Computed values

Calculations on a neutral Br-on-Cl antisite defect in tetragonal Li6O2ClBr (P4/mmm, no. 123) (40-atom simulation cell, with respect to the elemental phases) with WC (remark: doubtful: it includes the strain energy of another functional's geometry) yield an energy of formation of 0.48 eV. With DFT-PBE, we obtain for Se substituting for As in orthorhombic Mg6As2BiSb (Fmm2, no. 42) (1 in every 10 substituted) a calculated energy separation between the highest filled and lowest empty states of 0.000 eV. Calculations on a neutral Ba-site vacancy in tetragonal BST50 (I4mm, no. 107) (40-atom simulation cell, with respect to the elemental phases) with DFT-PBE yield an energy of formation of 8.37 eV. Calculations on orthorhombic IrRhO4 (Cmmm, no. 65) with MACE-MPA-0 (machine-learned potential) yield a volume per atom of 11.0 Å³ per atom. With DFT (r2SCAN), we obtain for the orthorhombic PdLi2O2(010) surface (Immm, no. 71) (3.8 Å thin film) a calculated smallest direct gap of 2.051 eV. With PBE+D3(BJ), we obtain for monoclinic Ta2PdS5Se (Cm, no. 8) a formation energy from the elements of -0.92 eV/atom. With DFT-PBEsol, we obtain for the MnP-type iridium monosilicide(001) surface (Pnma, no. 62) (12.5 Å thin film) a specific surface energy of 2.49 J m-2. Calculations on the neutral F self-interstitial in sellaite (magnesium fluoride) (biaxially strained by -2.4% in the (001) plane, cell of 24 atoms) with DFT-PBEsol yield a calculated largest energy gap near the Fermi level of 5.796 eV and a calculated energy separation between the highest filled and lowest empty states of 1.202 eV. As measured, undoped MgF2 (P42/mnm) has a band gap of 12.0 eV.